Calculations on the reaction O-ZnMe* + O3 → O-Zn(OOOMe)* (oxidant's insertion; following O-H* + ZnMe2 → O-ZnMe* + CH4; the grafted Zn is bonded to one O of the surface) on α-cristobalite SiO2(101) with 4.9 single Si-OH groups per nm² (A = 1.63 nm² per surface cell) with HSE06-D3(BJ)//r2SCAN+rVV10 (remark: not checked against measurements; a spin crossing wasn't calculated; one determinant describes ozone poorly) yield a transition-state energy (relative to the separated reactants) of -0.45 eV and a reverse barrier of 2.23 eV.

Calculations on a Ga atom (neighbours O at 1.86, 1.89, 1.91, 2.03 and 2.08 Å; nearest metal Ga at 3.03 Å; 2.99 Å from the defect) at an O vacancy (charge +2; the missing O was bonded to 3 Ga; nearest metals Ga at 1.9 Å, Ga at 2.2 Å, Ga at 2.8 Å, Ga at 3.0 Å and Ga at 3.3 Å) in amorphous In-Ga oxide (In:Ga = 1:5) with HSE06 ΔSCF on r2SCAN geometries (remark: not checked against measurements; a learned potential made the glass; includes a lasting rearrangement of the glass; without the cell's charged background, about 0.2 eV higher per unit of positive charge) yield a core-level Ga 2p binding-energy shift (relative to its element's mean in the defect-free film) of -0.81 eV.

Calculations on Pt on Si's site in 3C-SiC in F-43m (charge +1, 1 unpaired electron) with DFT-r2SCAN (remark: rough, as its electronic state depends on the k-points) yield a displacement of Pt from the lattice site of 0.02 Å.

Calculations on the first intermediate in the aqueous cleavage of the Si-O bond of SiF3-OAl(OH)2(H2O) (a cluster model of a silicate of Al) by water (helped by H3PO4) (3 further explicit waters, etchant at 1 mol/L, associative path; at this point: adduct) with B3LYP-D4/C-PCM yield a Si-O distance (bond to the leaving group) of 1.608 Å.

Calculations on Cr_Si in RuSi in Pm-3m with RPBE on r2SCAN geometries (remark: not checked against measurements) yield a solution energy (against bulk Cr and bulk Si) of 0.86 eV.

With HSE06 + transition-state theory with r2SCAN prefactors, we obtain for amorphous indium magnesium oxide (In:Mg = 5:1 in atomic ratio) with interstitial hydrogen (number of atoms: 145, sample index: 6) (remark: a learned potential made the glass; the activation energy is too high, to judge by measurements on In-Ga-Zn oxides) an activation energy of the defect's diffusivity (charge +1, 100 to 400 °C) of 1.52 eV and a log10 of the diffusivity's Arrhenius prefactor in cm²/s (charge +1, 100 to 400 °C) of -1.2.

With binary-encounter-Bethe (BEB) theory on G0W0 levels//ωB97X-D3(BJ), we obtain for gaseous NH2I (name: iodoamine) (remark: not checked against measurements) a total electron-impact ionization cross section at 10 eV of 0.112 Å², a total electron-impact ionization cross section at 12 eV of 0.847 Å², a total electron-impact ionization cross section at 15 eV of 2.15 Å², a total electron-impact ionization cross section at 20 eV of 4.05 Å², a total electron-impact ionization cross section at 30 eV of 6.45 Å² and a total electron-impact ionization cross section at 50 eV of 8.05 Å².

With rev-vdW-DF2//r2SCAN+rVV10, we obtain for the reaction 1/2 F2(g) → F(surface) on F-covered W(100) at a coverage of 30.0 F atoms/nm², starting from the clean surface (surface area of 0.80 nm² per cell) (remark: r2SCAN+rVV10 missed its lab check; a rebuilt layer, which a real surface needn't reach; r2SCAN+rVV10's magnetism here may be an artefact) a mean reaction energy (from zero up to this coverage) of -3.59 eV and a mean reaction energy (from 20.0 per nm² up to this coverage) of -3.12 eV.

With DFT (LDA), we obtain for zinc-blende-type ZnO alloyed with Mn at a cation fraction of 33.3% (fully relaxed, single Zn32Mn16O48 SQS) (remark: not checked against measurements; an electronic state is unsure; a structure has almost no gap, so the k-mesh may be too coarse) an energy relative to the wurtzite phase of 8.8 meV per formula unit.

Calculations on the V_Si–P complex in TiSi in Pnma (P adjacent to 2 Si and 7 Ti) with RPBE on rescaled r2SCAN geometries (remark: not checked against measurements) yield a binding energy of interstitial P to the vacancy (positive if they attract, without zero-point energy) of 5.71 eV and a binding energy of interstitial P to the vacancy (positive if they attract, with zero-point energy from r2SCAN) of 5.72 eV.

Calculations on a germanium dangling bond back-bonded to three germanium atoms near the interface of GeO2 with Ge(001) (0.9 Å into the Ge from interface 1, total charge 0, reaction: Ge-H → bare Ge + H on a nearby anion) with DFT-r2SCAN (remark: one path at one site in one model; only H's modes are counted; not checked against measurements) yield a zero-point correction to the forward barrier (with hydrogen) of -0.077 eV, a zero-point correction to the forward barrier (with deuterium) of -0.055 eV, a zero-point correction to the reverse barrier (with hydrogen) of -0.156 eV, a zero-point correction to the reverse barrier (with deuterium) of -0.110 eV, a zero-point correction to the reaction energy (with hydrogen) of 0.079 eV and a zero-point correction to the reaction energy (with deuterium) of 0.056 eV.

With r2SCAN+rVV10, we obtain for Ti(OiPr)4 adsorbed on Si0.5Ge0.5(100)-(2×1), with one Cl on each dimer atom (non-dissociative adsorption, θ = 0.41 nm⁻²) (remark: one random arrangement of the alloy; at best metastable, as a reacted form is lower in r2SCAN+rVV10) a deformation energy of the surface of 0.01 eV, a deformation energy of the adsorbate of 0.04 eV, an interaction energy of the deformed adsorbate and surface of -0.83 eV and a nonlocal dispersion term of the adsorption energy of -0.55 eV.

With HSE06 on r2SCAN+rVV10 geometries, we obtain for a free-standing (110) film of 8 cation layers cut from polar orthorhombic (Pca21) Hf0.5Zr0.5O2 (polar axis c, Hf and Zr in alternate planes, with 1 × (O added as a peroxide) on each face per 37 Å² cell) (remark: not checked against measurements) a surface energy (mean of both faces, relative to the crystal and free O2 at 0 K) of 1.64 J/m2, an energy relative to the bulk monoclinic (P21/c) phase and free O2 at 0 K of 538.5 meV per cation, an energy of the crystal that it was cut from relative to the bulk monoclinic (P21/c) phase of 67.1 meV per cation, an energy change from the bare film (per O added as a peroxide, taking up O2, negative if favorable) of 0.119 eV, a magnitude of the difference between its faces' vacuum levels of 0.02 eV and a change in ionisation energy from the bare film (from the bulk band edge, mean of both faces) of 1.32 eV.

Calculations on the band of the symmetric C-H stretch of CH3 bonded to N (2 modes per cell) at the reacting site after the step SiMe3(NMe2) → SiMe3* + NMe2* on adsorbate-free β-Ga2O3(010) surface (in-plane cell area of 1.4 nm²) with rev-vdW-DF2 (remark: not checked against measurements; the product may have lower forms) yield an infrared intensity (per cell, field normal to the surface) of 45 km/mol.

Calculations on the aqueous reaction Zn(OH)(H2O)2-OZn(OH)(H2O)2 + HBr (Zn-O scission, cluster model of In, Ga, Zn or Sn oxide, e.g. IGZO, ITO) (pathway with the new ligand coordinating to the metal first, 3 additional explicit waters, preformed etchant complex at 1 mol/L) with ωB97M-V/C-PCM//B3LYP-D4 (remark: this method missed its lab check; includes the metal's uptake of water; the metal may hold too few waters; forms with a further bridge, which can be much lower, were left out) yield a Gibbs energy of the reactant complex relative to the separated reactants (25 °C) of -86.1 kJ/mol, a Gibbs energy of the first transition state relative to the separated reactants (Zn-Br forms, 25 °C) of -79.1 kJ/mol and a Gibbs energy of the intermediate relative to the separated reactants (with the bond whole and a new group other than water on the metal, 25 °C) of -114.0 kJ/mol.

Calculations on the reaction Y* + 3 HCl(g) + 2 THF(g) → Y vacancy holding 3 H + YCl3(THF)2(g) at a top Y atom (originally bonded to 5 O) on bare bixbyite Y2O3(111) surface (surface area of 1.94 nm² per cell) with r2SCAN+rVV10 (remark: not checked against measurements) yield an overall reaction energy per atom removed of -3.03 eV.